Simulation summary

Task: estimate the r2SCAN meta-GGA result for an In atom (neighbours O at 2.05, 2.10, 2.10, 2.18 and 2.35 Å; H at 2.30 Å; nearest metal Zn at 3.15 Å; 2.3 Å from the defect) at interstitial H (charge 0; as H on metal; nearest metals Zn at 1.8 Å, Zn at 2.0 Å, In at 2.3 Å, Ga at 2.7 Å and Ga at 3.1 Å) in amorphous InGaZnO4 (cooled at 270 K/ps) (remark: a learned potential made the glass; this method's Ga and In couplings were 30 to 70% too small in two measured radicals; the isotropic part lacks core polarization; this form is never the stable one in HSE06).
Answer: isotropic ¹¹⁵In hyperfine coupling -96.0 MHz, principal ¹¹⁵In hyperfine value (smallest in size) -93.0 MHz, principal ¹¹⁵In hyperfine value (middle in size) -95.0 MHz and principal ¹¹⁵In hyperfine value (largest in size) -100 MHz